Computed values

formula & system & method & remark & result \\
\hline
clean rutile TiO2(110) & surface Ti atom (bonded to 5 O, and to O of the adsorbate; 1.3 Å below the adsorbate-free surface's top heavy atom; one of 2 alike) beside reacted hexafluoroacetylacetone (enol) (split into C5HF6O2 (on Ti) and H (on O)), θ = 0.87 nm⁻² & HSE06 ΔSCF on r2SCAN+rVV10 geometries & its lab check passed, but had no case like this; other products may be lower; less sure, as electrons probably drifted into a level that the hole pulls down; less sure for a transition metal in a compound & core-level Ti 2p3/2 binding-energy shift (relative to the substrate's own line) 0.26 eV \\
TiN(111) with NH adsorbed at 100% of the lattice positions that the next N atoms would occupy & surface Ti atom (bonded to 3 N, and to N of the adsorbate; 0.7 Å above the adsorbate-free surface's top heavy atom) beside intact adsorbed NH2, θ = 1.08 nm⁻² & r2SCAN ΔSCF on r2SCAN+rVV10 geometries & its lab check passed, but had no case like this; an idealized termination; at best metastable, as a reacted form is lower; a bond of the surface opens & core-level Ti 2p3/2 binding-energy shift (relative to the substrate's own line) 0.86 eV; initial-state part of the Ti 2p3/2 shift (relative to the substrate's own line) 0.51 eV; final-state (screening) part of the Ti 2p3/2 shift (relative to the substrate's own line) 0.35 eV \\